PBE0-D3(BJ)/SMD//B3LYP-D4 run on aqueous cleavage of the Si-O bond of Si(OSi(OH)3)F2-OSi(OH)3 (a cluster model of SiO2) by water (helped by H3PO4), with 3 extra explicit water molecules and 1 M etchant, via an associative route (remark: this method missed its lab check) finished: Gibbs energy of the reactant complex relative to the separated reactants (25 °C) = -12.9 kJ/mol, Gibbs energy of the first transition state relative to the separated reactants (Si-O forms, 25 °C) = 31.3 kJ/mol, Gibbs energy of the first intermediate relative to the separated reactants (adduct, 25 °C) = 26.9 kJ/mol, Gibbs energy of the second transition state relative to the separated reactants (H transfer, 25 °C) = 43.3 kJ/mol, Gibbs energy of the second intermediate relative to the separated reactants (adduct, 25 °C) = 32.3 kJ/mol, Gibbs energy of the third intermediate relative to the separated reactants (adduct, 25 °C) = 35.1 kJ/mol